Computed values

* TlAgSe in P4/nmm: TPSS (remark: doubtful: the gap is so narrow that the bands may be inverted) harmonic mean of the directional hole effective masses 0.534 mₑ
* Co3Pd2 in P4/mmm, on the lattice of Co3Ni2: r2SCAN+rVV10 calculated band gap E_g 0.00 eV
* C4H5BrN2O in P-1, external pressure of 3 GPa: r2SCAN+D3(BJ) lattice constant a 6.213 angstrom, lattice constant b 6.705 angstrom, c 6.680 angstrom, calculated density 2.432 g/cm3, ⟨d_NN⟩ 1.224 angstrom, shortest H–neighbor distance in the first coordination shell 1.006 angstrom
* VPd3 in Fmmm: WC density of states within about 0.4 eV of the Fermi energy 0.838 states/eV per atom, largest local spin magnetic moment μ_spin 0.837 μ_B
* Hf5Ru3 in P4/mmm: DFT-PBEsol (remark: without LO-TO splitting) highest phonon wavenumber at q = 0 (without LO–TO splitting) 206 cm-1
* Be2Zn3Se3Te2 in Cm: DFT-HSE06 ⟨d_NN⟩ (Be site, 4-fold coordination) 2.341 angstrom
* C3Te2 in Cmce: r2SCAN+D3(BJ) calculated density 3.741 g/cm3, ⟨d_NN⟩ 1.530 angstrom, lattice constant a 6.524 angstrom, lattice constant b 5.912 angstrom, c 13.41 angstrom, average Te-site bond length (first coordination sphere) 1.911 angstrom
* Tl3Bi3Te5Se in Cm: r2SCAN+SOC (remark: doubtful: the gap is so narrow that the bands may be crossed or inverted) calculated E_g (direct) 0.058 eV
* PtIrNi in P3m1, on the lattice of PtCoNi: PBEsol+DMFT largest paramagnetic-state d-shell local moment at long times 0.231 μ_B, highest instantaneous on-site magnetic moment of the d electrons 1.046 μ_B, mass enhancement m*/m 1.266
* MnMoIr6 in P-6m2, 120° spin spiral: rev-vdW-DF2 magnetization M 0.00 μB/atom
* VS2H in R3m, +2% [1-100] uniaxial strain: r2SCAN+D3(BJ) calculated E_g (direct) 2.116 eV
* Mn4Bi3 in C2/m: DFT-PBEsol calculated density 10.23 g/cm3, ⟨d_NN⟩ 2.654 angstrom, lattice constant a 13.39 angstrom, lattice constant b 4.054 angstrom, c 10.56 angstrom, β (conventional cell) 106.5 degrees
* Mo2NbW5 in Cmmm, lattice parameters set to Ta2NbW5 values: DFT-HSE06 calculated band gap E_g 0.00 eV
* SrAu3Ga2 in P6/mmm: DFT-PBEsol average volume per atom 20.2 Å³/atom
* YAsS in Pnma: PET-OMAD-S (machine-learned potential) bulk modulus B_0 85 GPa
* C13H6Se12 in P-1, lattice parameters set to C13H6S12 values: vdW-DF-cx density of states within about 0.4 eV of the Fermi energy 0.076 states/eV per atom
* MnFe6Co in P4/mmm: SevenNet-l3i5 (machine-learned potential) formation energy per atom -0.04 eV/atom
* Ga2Al4P5As in P3m1, ε_biax = -4.5% in the (0001) plane, all other strains zero: DFT-HSE06 calculated band gap E_g 1.50 eV
* NbCoNiAl in P4/nmm: MS-B86bl (remark: doubtful) magnetization M 0.35 μB/atom
* B1 zinc(II) oxide, uniaxial ε_[111] = -1.5%, ε_⊥ = 0: mBJ conduction-band effective mass 0.30 mₑ; vs expt.: unstrained ZnO (hexagonal, P63mc): electron mass = 0.27 m_e (300 K)
* Sc4AsS4 in C2/m, +1.5% uniaxial strain along [100]: DFT-r2SCAN maximum first-shell bond length around scandium 2.701 angstrom, average lateral strain -0.321 %
* Hf3Ti2In3 in Immm: DFT-HSE06 density of states within about 0.2 eV of the Fermi energy 0.530 states/eV per atom, G_VRH 54.13 GPa, E_VRH 139.7 GPa, Poisson's ratio ν_H in the Hill approximation 0.290, longitudinal sound velocity v_l (polycrystalline) 4.301 km s⁻¹, polycrystalline shear wave velocity 2.339 km s⁻¹
* Cd2Hg4Se3S3 in P1, +2% biaxial strain in the (010) plane, other dimensions held: Stillinger-Weber (force field) strain energy E_s 8.718 meV atom⁻¹, mean in-plane stress σ_∥ (positive = tensile) 2.549 GPa
* Cd4SSe2Te in P-4m2, -1% [001] uniaxial strain: PET-OMAD-S+D3(BJ) (machine-learned potential) strain energy E_s 0.193 meV atom⁻¹, uniaxial stress (+ tensile, − compressive) -0.217 GPa